{"formula": "6H-zinc selenide (213̄0) surface", "case": "a half-occupied layer of ZnSe termination above ZnSe, from the bulk band edges", "lab value": "ZnSe (F-43m): electron affinity = 4.09 eV (300 K)", "xc": "hybrid DFT (HSE06)", "electron affinity (EA) [eV]": 3.9}
{"formula": "ScFeSi", "sg": "Pnma", "case": "(001) surface, ending in Sc over Si", "xc": "DFT (r2SCAN)", "out-of-plane displacement of outer scandium atoms (positive away from the slab centre) [angstrom]": -0.01}